DFT results

Formula	Case	Functional	Remark	Result
oxygen vacancy with incorporated nitrogen near the interface between amorphous Al2O3 and the amorphous InGa3Zn2O8 beneath it	in the amorphous Al2O3, 0.4 Å away from interface 2	hybrid DFT (HSE06)	one site in one model; a metastable level; this method missed its lab check	transition level above valence band of amorphous InGa3Zn2O8 (0/-1) 1.76 eV
V_O defect in the interface region of a-HfO2 on a-InGa3Zn2O8	1.4 Å deep in the a-InGa3Zn2O8 layer measured from interface 1, bonded to 2 Ga and 1 Hf	DFT (r2SCAN)	one site in one model; one charge is only metastable; includes a wider rearrangement of the stack; not converged with the cell's size; a lower structure may be missing; the same calculation in HSE06 missed its lab check	transition level above valence band of amorphous InGa3Zn2O8 (+2/+1) 3.26 eV